We ran r2SCAN meta-GGA on the La interstitial (La_i) in zircon-type HfSiO4 (in the lowest-energy configuration along its migration path) (remark: not checked against measurements) and found that its minimum eigenvalue of the elastic dipole tensor P(q = +3), electron chemical potential at the VBM (positive for a defect that expands the host) is 29.2 eV, its intermediate principal value of the elastic dipole tensor (positive = expansive) for charge state +3, Fermi level at the VBM is 30.1 eV and its largest principal elastic dipole component, q = +3, Fermi level referenced to and set at the VBM (positive sign for lattice dilation) is 49.5 eV.
When an m-ZrO2 (010) slab in vacuum (P21/c, 3 cation layers) (clean surface) is calculated with r2SCAN+rVV10 (remark: the same calculation in HSE06 missed its lab check; it may have no barrier to the lower form; only metastable; the k-mesh can miss a band edge), the IP (bulk VBM, average of both sides) is 8.16 eV.
When interstitial F at the coincidence interface of tetragonal MoSi2(110) with Ti-terminated TiN(111) (1 solute per 0.71 nm², 4:9 surface unit cell match, twist angle 0.1°, TiN strain 0.9% and 0.6%) is calculated with RPBE (remark: the same calculation in r2SCAN missed its lab check; an idealized interface, with no sites tried inside the TiN; the conductor would break within itself first), the solute-induced change in the work of separation per solute atom in the Rice-Wang model, solute on the MoSi2 side after fracture (negative = embrittling) is -2.49 eV.
When the gas-phase dissociative ionization e⁻ + Si(iPr)F2 → Si(iPr)F + F⁺ + 2 e⁻ is calculated with PBE0-D3(BJ)//ωB97X-D3(BJ) (remark: not checked against measurements), the thermochemical onset at 0 K is 22.68 eV.
We ran r2SCAN with semicore states on an O atom (bonded to 4 In at 2.18 to 2.21 Å) in amorphous 4:2:3 indium-gallium-zinc oxide (defect-free, melt-quenched sample 4) (remark: such values missed their lab check; a learned potential made the glass) and found that its ¹⁷O quadrupole coupling C_Q (eQV_zz/h) is 1.47 MHz.
We ran HSE06 on r2SCAN geometries on an O atom (bonded to 3 In at 2.03 to 2.17 Å) in a-In-Zn-O (cation ratio In:Zn = 1:1) (defect-free, melt-quenched sample 1) (remark: such values missed their lab check; a learned potential made the glass) and found that its ¹⁷O quadrupole coupling C_Q (eQV_zz/h) is 6.47 MHz.
When an O atom (bonded to 3 In; 3.82 Å from the defect) at interstitial H (charge -1; as H on metal; nearest metals Ga at 1.6 Å, Zn at 2.4 Å, In at 2.7 Å, In at 3.3 Å and In at 3.3 Å) in amorphous 2:1:1 indium-gallium-zinc oxide is calculated with LAK on r2SCAN geometries (remark: such values missed their lab check; a learned potential made the glass; usually not the lowest form at this charge), the ¹⁷O quadrupole coupling C_Q (eQV_zz/h) is 4.09 MHz.
We ran r2SCAN+rVV10 on anatase TiO2 co-doped with 2 Ga and 1 Mo on Ti sites per 16 formula units (lowest-energy configuration in the search, zero-stress geometry, symmetry P-4m2) (remark: not checked against measurements) and found that its maximum oxygen offset with respect to its site in the ideal structure is 0.07 angstrom.
When oxygen-deficient tetragonal HfO2 (P42/nmc), 4.69% of O sites vacant with no charge compensation (Hf32O61 cell at its equilibrium lattice parameters) is calculated with r2SCAN+rVV10 (remark: the cell is held, and may deform if free), the effective frequency of the polar phonons is 158 cm-1.
We ran DFT (PBEsol) on rs-MgO ((111) epitaxial film at a biaxial misfit strain of -2%, R-3m phase, pseudocubic axes chosen so that a ≤ b ≤ c) (remark: not checked against measurements) and found that its lattice parameter a is 4.165 angstrom, its unit-cell dimension b is 4.165 angstrom, its cell parameter along the c axis is 4.165 angstrom, its unit-cell volume per formula unit (V/Z) is 18.05 Å³ and its maximum lattice angle deviation from 90° is 1.1 deg.
We ran scalar-relativistic MP2 on the isolated neutral Mg–K diatomic system (head-on approach along the lowest potential curve found, at the stated c.m. energy) (remark: not checked against measurements) and found that its distance of closest approach r0 at E = 1 eV is 2.643 angstrom, its distance of closest approach r0 at E = 3 eV is 2.145 angstrom, its distance of closest approach r0 at E = 10 eV is 1.602 angstrom, its distance of closest approach r0 at E = 30 eV is 1.255 angstrom, its distance of closest approach r0 at E = 100 eV is 0.906 angstrom and its distance of closest approach r0 at E = 300 eV is 0.626 angstrom.
We ran r2SCAN-D4//ωB97X-D3(BJ) on the gas-phase ion-pair formation e⁻ + TaMe2 → TaMe⁺ + CH3⁻ + e⁻ (remark: not checked against measurements) and found that its thermochemical onset at 0 K is 9.94 eV.
We ran r2SCAN+rVV10 on the reaction HfCl4 → HfCl3* + Cl* (dissociative adsorption) on bare Ge(100) surface with buckled (asymmetric) dimers ordered p(2×2) (surface cell area 1.28 nm²) and found that its zero-point energy correction to the activation energy from the adsorbed state is 0.00 eV, its zero-point correction to ETS, with the separated reactants as the zero of energy is 0.02 eV, its zero-point vibrational contribution to ΔE_ads in the pre-reaction state is 0.02 eV and its ZPE contribution to the overall reaction energy, from the separated reactants to the product is 0.02 eV.
When an O atom (bonded to 1 In, 1 Ga and 1 Zn; 3.04 Å from the defect) at interstitial H (charge -1; as a hydroxyl; nearest metals Zn at 2.5 Å, Ga at 2.5 Å, In at 2.7 Å, In at 2.8 Å and Ga at 3.0 Å) in amorphous 3:2:1 indium-gallium-zinc oxide is calculated with HSE06 on r2SCAN geometries (remark: such values missed their lab check; a learned potential made the glass; metals trap two of the electrons, and in HSE06 such forms are almost never as stable as charge +1; the sign means little, as η is near 1), the ¹⁷O quadrupole coupling C_Q (eQV_zz/h) is -3.14 MHz.
When B-doped tetragonal (P42/nmc) HfO2 with B on 12.5% of cation sites and compensating vacancies on 3.12% of O sites (zero pressure, one Hf28B4O62 SQS) is calculated with r2SCAN+rVV10 (remark: the tetragonal cell is distorted, and is tetragonal only on average; the cell is held, and may deform if free), the mean Born effective charge on B atoms is 2.87 e, the mean Born effective charge on Hf atoms is 5.12 e and the mean Born effective charge on O atoms is -2.50 e.
We ran r2SCAN meta-GGA on a defect pair of Ga-site Zn and Ga-site B (Zn_Ga–B_Ga) in wurtzite GaN (charge -1, C1 symmetry, local vibrational mode: the 4th highest of 8, mostly of atoms other than the defect's B, in a phonon gap) (remark: its lab check passed, but had no case like this) and found that its harmonic wavenumber is 517 cm-1 and its harmonic vibrational frequency with the defect's ¹¹B replaced by ¹⁰B is 517 cm-1.
When wurtzite AlN doped with 16.7% B on the cation sites ((0001) epitaxial film, 0% biaxial strain, alloy modeled by one Al40B8N48 SQS) is calculated with r2SCAN+rVV10, the effective coordination number around Al is 4.0, the d_mean(Al), bond length is 1.877 angstrom, the effective coordination number around B is 3.9, the d_mean(B), bond length is 1.649 angstrom, the effective coordination number around N is 3.7 and the d_mean(N), bond length is 1.814 angstrom.
When the gas-phase electron-impact dissociative ionization e + CrOBr2 → CrBr2⁺ + O + 2e is calculated with r2SCAN-D4//ωB97X-D3(BJ) (remark: not checked against measurements), the thermochemical onset at 0 K is 14.22 eV.
When wurtzite Ga0.75Sc0.25N doped with 2.08% B on the cation sites (zero external stress, single Ga35Sc12BN48 SQS cell, lowest-lying free (unconstrained) switching path found, 48-f.u. cell) is calculated with r2SCAN+rVV10 (remark: not checked against measurements), the ΔEsw (switching barrier) is 85.5 meV per formula unit.
We ran r2SCAN-D4/SMD//B3LYP-D4 on the aqueous cleavage of the Y-O bond of Y(OH)2(H2O)-OSi(OH)3 (a cluster model of a silicate of Y) by F⁻ (3 further explicit waters, etchant at 1 mol/L, an alternative to the lowest path found, a path on which the metal first binds the new group) (remark: this method missed its lab check; the metal has fewer neighbors than in many solids, so may react far more easily than its film; the metal may hold too few waters; ωB97M-V's barriers on metals are below measured ones; forms with a further bridge, which can be much lower, were left out) and found that its maximum Gibbs energy rise from the reactants or any minimum to a later transition state at 25 °C is 34.2 kJ/mol.
When interstitial H in a stack of orthorhombic Hf0.5Zr0.5O2 between TiN(111) electrodes with 5.6 more O per nm² (2.2 Å from the electrode's outer plane at interface 2, 6.3×10¹³ per cm²) is calculated with r2SCAN meta-GGA (remark: one site in one model), the defect-to-electrode electron transfer (Bader charge analysis) is -0.36, the closest-neighbor bond length of the H atom, to Zr is 1.91 angstrom and the Bader effective charge of the H atom (negative = electrons gained) is -0.52 e.
We ran r2SCAN with HSE06 band edges on Te-site P (P_Te) in paratellurite (TeO2) (using elemental reference phases for the atomic chemical potentials) (remark: not checked against measurements) and found that its formation energy with the Fermi level at midgap is -2.53 eV and its q minimizing the formation energy E_f(q) at EF = Eg/2 above the VBM is 1 e.
We ran rev-vdW-DF2 on atomic Br adsorbed on Si-terminated C49-TiSi2(021) (axes a < c < b) (remark: this method missed its lab check) and found that its adsorbate binding energy (negative = attractive) is -3.29 eV and its formation energy w.r.t. HBr(g) + H2(g) is -1.61 eV.
We ran r2SCAN+rVV10 on an N atom (in N2; bonded to N, and to Ru of the surface) of reacted N2O (split into N2 (on Ru) and O (on Ru)) on Ru(0001), with a quarter layer of O in hcp hollows (2×2) (coverage 0.99 per nm²) (remark: other products may be lower) and found that its length of the N–N bond is 1.11 angstrom, its interatomic distance of the N-Ru bond (adsorbate to substrate) is 1.99 angstrom and its vertical distance above the highest heavy atom of the adsorbate-free surface is 0.8 angstrom.
When interstitial Cl in PtAl2 (space group Fm-3m) (most stable site, Cl taken from HCl with release of H2) is calculated with r2SCAN+rVV10 on rescaled r2SCAN geometries (remark: not checked against measurements; a lower, broken-up form of the interstitial isn't counted), the E_sol (no ZPE) is 3.15 eV and the impurity solution energy after r2SCAN zero-point correction is 3.13 eV.
We ran RPBE//r2SCAN+rVV10 on the reaction SiCl2(g) + H* → SiHCl2* (insertion in a surface bond) at a surface Si atom on H-terminated Si(001)-(2×1) under −3.0% in-plane strain (surface cell area 2.22 nm²) (remark: not checked against measurements) and found that its adsorption energy prior to reaction, negative for binding is 0.39 eV and its E_rxn (product vs. separated reactants) is -1.05 eV.
When a Br atom (bonded to Ga of the surface) of reacted HBr (split into Br (on Ga) and H (on As)) on GaAs(110) (clean surface) (surface concentration Γ = 0.74 nm⁻²) is calculated with r2SCAN+rVV10 (remark: other products may be lower), the interatomic distance of the Br-Ga bond (adsorbate to substrate) is 2.38 angstrom and the vertical distance above the highest heavy atom of the adsorbate-free surface is 1.6 angstrom.
We ran PBE0-D3(BJ) on r2SCAN+rVV10 geometries on the reaction Si-H + NH3 → Si-NH2 + H2 of one molecule with one Si-H bond in hydrogenated silicon nitride glass (SiN:H, H atomic fraction 20%) represented by Si44N62H26 (for the bond with the lowest-energy transition state found) (remark: barely checked against measurements; the glass is a bond-switching model; probably about 0.2 eV too low, to judge by coupled cluster on molecules) and found that its energy barrier relative to the most stable pre-reaction complex at the bond is 1.45 eV.
We ran rev-vdW-DF2 on CNH adsorbed on Al/Rh-terminated RhAl(110) and found that its shortest C-Rh distance (adsorbate C, surface Rh) is 1.89 angstrom, its length of the C–N bond in the adsorbed state is 1.19 angstrom and its length of the N–H bond in the adsorbed state is 1.01 angstrom.
We ran rev-vdW-DF2 on SiCl3* on Co/Si-terminated CoSi(100) (remark: this method missed its lab check) and found that its formation energy taking HCl(g), SiH4(g) and H2(g) as reference states is -3.85 eV.
When an In atom (bonded to 5 O; 3.80 Å from the defect) at an O vacancy holding one H (charge +1; as H on metal; the missing O was bonded to 1 In and 2 Ga; nearest metals Ga at 1.8 Å, In at 2.3 Å, Ga at 2.7 Å, In at 3.6 Å and In at 3.6 Å) in amorphous 4:1:1 indium-gallium-zinc oxide is calculated with LAK on r2SCAN geometries (remark: such values missed their lab check, which had only other elements; a learned potential made the glass), the QCC C_Q for In-115 is -152 MHz.
We ran r2SCAN+rVV10 on monoclinic (P21/c) HfO2 with Be on 3.12% of the cation sites and compensating vacancies on 1.56% of the O sites (clamped to the polar phase's (111) plane at 0% biaxial strain, in its own lowest orientation, one quasi-random Hf31BeO63 cell) (remark: the monoclinic phase is strongly distorted) and found that its effective coordination number around Be is 3.0, its d_mean(Be), bond length is 1.564 angstrom, its effective coordination number around Hf is 6.2, its d_mean(Hf), bond length is 2.109 angstrom, its effective coordination number around O is 3.1 and its d_mean(O), bond length is 2.086 angstrom.